Calculated properties

compound, symmetry, system, functional, remark, result
W + Pb system (two neutral atoms in free space), -, "for the lowest state found, signed by the polarity of the lead end", scalar-relativistic r²SCAN, -, dipole moment μ at an interatomic distance of 1 Å -5.25 D; dipole moment μ at an interatomic distance of 1.1 Å -5.52 D; dipole moment μ at an interatomic distance of 1.2 Å -2.86 D; dipole moment μ at an interatomic distance of 1.3 Å -2.68 D; dipole moment μ at an interatomic distance of 1.4 Å -2.27 D; dipole moment μ at an interatomic distance of 1.5 Å -0.25 D
gas-phase dissociative electron attachment e⁻ + GeHEt2 → GeEt2⁻ + H, -, -, ωB97M-V//ωB97X-D3(BJ), not checked against measurements, thermochemical threshold at 0 K 1.69 eV
gas-phase reaction InH2(OMe) → InH(OMe) + H, -, -, a collision-limit estimate on r²SCAN-D4//PBE0-D3(BJ), not checked against measurements, upper limit of log10 k∞ (k∞ in s⁻¹) at 200 °C -13.5; upper limit of log10 k∞ (k∞ in s⁻¹) at 300 °C -8.1; upper limit of log10 k∞ (k∞ in s⁻¹) at 400 °C -4.4
BN, F-43m, interstitial Cr, DD-RSH-CAM, a lower state may be missing; this method missed its lab check on levels, "ZPL for capture of a valence-band hole (initial charge state 0) 3.69 eV; E_rel (h⁺ capture at q = 0) 0.68 eV; ⟨ħω⟩ (h⁺ capture, initial q = 0) 135 meV; lower-bound estimate of the Huang–Rhys parameter S for hole trapping in charge state 0 5.1; classical barrier ΔE_b for non-radiative hole capture in the 0 charge state 3.30 eV; PL peak position for radiative hole capture by the 0 charge state 3.00 eV"
tungsten, Im3̄m, Ge_W, RPBE + defect scattering theory, spin-orbit coupling would change it, "residual resistivity increase per at.% of defects, dilute limit 8.73 μΩ cm per at.%"
Ba-substituted perovskite SrTiO₃ (3 Ba on Sr sites per 4 formula units), -, "lowest arrangement found, (001) film clamped to the lattice of SrMoO3, space group Pm, pseudocubic axes a ≤ b", LDA, the same calculation in PBEsol on the r2SCAN+rVV10 structure missed its lab check; for one orientation of the dopants, optical dielectric constant ε_opt (E ∥ a) 6.34; ε^∞_bb 6.34; ε_∞ along c 6.25
amorphous SiO₂ with a surface OH density of 4.1 nm⁻², -, "Si atom (in Cl3Si2; bonded to Si, and to 3 O of the surface) of the adsorbed product of the step O-H* + (O)2Si(SiCl3)Cl* → (O)3Si(SiCl3)* + HCl (earlier: Si2Cl6 binds at O-H and loses Cl as HCl, then the grafted group loses Cl as HCl to another O-H; SiCl3 = trichlorosilyl), coverage 0.69 × 10¹⁴ cm⁻²", PBEsol ΔSCF on r²SCAN+rVV10 geometries, "its lab check passed, but had no case like this; one small patch, and a learned potential made the glass; the surface is metastable, as it has a lower form; the product may have lower forms", BE(Si 2p3/2) relative to E_vac of the surface prior to adsorption (single-line experimental calibration) 108.56 eV; Si 2p3/2 core-level shift with respect to the substrate line -0.02 eV
bare (111) face of copper, -, "reaction C4H10O3P* → C4H9* + HO3P* at a full inhibitor layer of butylphosphonic acid (bound by BuPO3H2 → PC4H10O3* + ½ H2; 5.4 per nm²), simulation cell cross-section 1.48 nm²", r²SCAN+rVV10, this method missed its lab check on layers' densities and losses; a higher saddle may lie on the way; a surface atom is also pulled from its site; other bonds change too, activation barrier 2.98 eV
"amorphous Si₄₆N₃₂C₂₆H₂₈ (SiCN:H, [H] = 21 at.%)", -, "reaction Si-N + H2O → Si-OH + H-N of one molecule with one Si-N bond, one site selected as typical, initial bond length 1.81 Å, attacked Si linked to 3 N and 1 C, leaving-group N to 3 Si at 113° and 121° to the bond being broken", rev-vdW-DF2 on r²SCAN+rVV10 geometries, not checked against measurements; the glass is a bond-switching model; other bonds change too; this glass's gap and easiest reactions may be those of defects, pre-reactive complex energy relative to the separated reactants (free molecule and empty glass) -0.24 eV
amorphous In-Ga-Zn oxide (In:Ga:Zn = 3:1:1), -, "O atom (bonded to 3 In; 3.54 Å from the defect) at an O vacancy (charge 0; the missing O was bonded to 3 In and 1 Ga; nearest metals Ga at 1.6 Å, In at 1.8 Å, In at 2.4 Å, In at 2.7 Å and In at 3.4 Å)", r2SCAN, not checked against measurements; a learned potential made the glass; with the core hole its sign may differ, "ΔE_B(O 1s, initial state) with respect to the pristine-film O average -0.48 eV; initial-state O 1s core-level binding energy shift relative to the same atom in the defect-free structure -0.04 eV"
bulk AlF3, R-3c, etch reaction AlF3(s) + 2 CH3SH(g) → AlF(SCH3)2(g) + 2 HF(g), r²SCAN+rVV10, -, overall reaction energy per removed atom 4.92 eV
4H-silicon carbide, P6₃mc, "F_C-V_Si pair, 4H polytype, charge 0, spin 1/2, on the hexagonal site of C and the quasi-cubic site of Si, about C1 symmetry, nucleus: C with 4 Si at 1.87 to 1.90 Å, 2.93 Å from the atom with the most spin", PBEsol on HSE06 geometries, -, ¹³C isotropic hyperfine parameter a_iso 12.4 MHz; dipolar ¹³C hyperfine coupling constant T (A∥ = a_iso + 2T) 2.84 MHz; integrated spin magnetization in the atom's Voronoi volume 0.027 electrons
"rearranged form of amorphous InGaZnO4 with OH, after adsorbing 0.9 HCl per nm²", -, "removal of one surface atom as H2O(g), 1.16 nm² cell", rev-vdW-DF2//r²SCAN+rVV10, "not checked against measurements; a rebuilt layer, which a real surface needn't reach; an upper bound; one patch of a glass that a learned potential made", "lowest removal energy found among the sites, with any ligands supplied by the surface 0.99 eV"
gaseous CrO(OH), -, name: hydroxooxochromium, ωB97M-V//ωB97X-D3(BJ), not checked against measurements, adiabatic IP 8.75 eV; vertical electron affinity (VEA) 0.91 eV; adiabatic electron affinity EA_ad 1.19 eV
clean Si(001)-(2×1) surface, -, "reaction H2O(g) → OH* + H* (dissociative adsorption) at the two atoms of one dimer (bare Ge and bare Ge), periodic surface cell, 2.36 nm²", transition-state theory on rev-vdW-DF2//r²SCAN+rVV10, r2SCAN+rVV10 missed its lab check on barriers; the adsorbed state is at another site, log10(k/s⁻¹) from the adsorbed state at 400 °C 5.6; log10(k/s⁻¹) from the adsorbed state at 600 °C 7.2; log10(k/s⁻¹) from the adsorbed state at 800 °C 8.2; log10(k/s⁻¹) from the adsorbed state at 1000 °C 8.9
Y-substituted polar orthorhombic HfO₂ with Y on 6.25% of cation sites and 1.56% of the O sites vacant to compensate it, -, "single-domain (111) epitaxial film at 0% in-plane biaxial strain, single Hf₃₀Y₂O₆₃ SQS, 1 ∥ long axis, 3 ∥ polarization defined relative to the fluorite phase", LDA, not checked against measurements, stiffness tensor element c11 407 GPa; stiffness tensor element c22 400 GPa; stiffness tensor element c33 393 GPa; stiffness tensor element c23 137 GPa; stiffness tensor element c13 134 GPa; stiffness tensor element c12 167 GPa